Formula  Case  Functional  Remark  Initial-state O 1s binding-energy shift (relative to its element's mean in the defect-free film) [eV]  Initial-state O 1s binding-energy shift (relative to the same atom without the defect) [eV]
a-InGaZnO4 model prepared by cooling at 270 K/ps  O atom (bonded to 1 In and 2 Ga; 3.24 Å from the defect) at an O vacancy holding one H (charge -1; as H on metal; the missing O was bonded to 2 In, 1 Ga and 1 Zn; nearest metals Ga at 1.8 Å, Zn at 1.9 Å, In at 2.3 Å, In at 3.5 Å and In at 3.6 Å)  r2SCAN  not checked against measurements; a learned potential made the glass; metals trap two of the electrons, and in HSE06 such forms are almost never as stable as charge +1; includes a lasting rearrangement of the glass; without the cell's charged background, about 0.2 eV higher per unit of positive charge; with the core hole its sign may differ  -0.19  -0.29
amorphous indium gallium zinc oxide with an atomic ratio of In:Ga:Zn = 5:1:3  O atom (bonded to 3 In; to 3 In and 1 Ga without the defect; 3.00 Å from the defect) at an O vacancy holding two H (charge 0; as two H on metals; the missing O was bonded to 3 In and 1 Zn; nearest metals In at 1.9 Å, In at 2.5 Å, In at 2.5 Å, Zn at 2.6 Å and In at 3.6 Å)  r2SCAN  not checked against measurements; a learned potential made the glass; with the core hole its sign may differ  -0.48  -0.45
amorphous indium gallium zinc oxide with an atomic ratio of In:Ga:Zn = 1:3:6  O atom (bonded to 1 Ga and 3 Zn; 3.30 Å from the defect) at interstitial H (charge +1; as a hydroxyl; nearest metals Zn at 2.4 Å, Ga at 2.5 Å, Zn at 2.6 Å, Zn at 2.8 Å and Zn at 2.9 Å)  r2SCAN  not checked against measurements; a learned potential made the glass; without the cell's charged background, about 0.2 eV higher per unit of positive charge; with the core hole its sign may differ  0.10  -0.01
a-In-Ga-O (cation ratio In:Ga = 2:1)  O atom (bonded to 3 In and 1 Ga; 3.25 Å from the defect) at interstitial H (charge -1; as H on metal; nearest metals In at 1.8 Å, In at 2.2 Å, Ga at 2.3 Å, In at 2.6 Å and Ga at 3.5 Å)  r2SCAN  not checked against measurements; a learned potential made the glass; usually not the lowest form at this charge; without the cell's charged background, about 0.2 eV higher per unit of positive charge; with the core hole its sign may differ  -0.06  0.03